We ran DFT-r2SCAN on InN (P63mc) (wurtzite structure, in shear on (0001) along [2-1-10], other stresses relaxed) and found that its d(In–N) of the most stretched bond at shear strain γ = 0% is 2.161 Å, its d(In–N) of the most stretched bond at shear strain γ = 1.4% is 2.163 Å, its d(In–N) of the most stretched bond at shear strain γ = 3.5% is 2.165 Å, its d(In–N) of the most stretched bond at shear strain γ = 7% is 2.170 Å, its d(In–N) of the most stretched bond at shear strain γ = 10.5% is 2.176 Å and its d(In–N) of the most stretched bond at shear strain γ = 14% is 2.183 Å.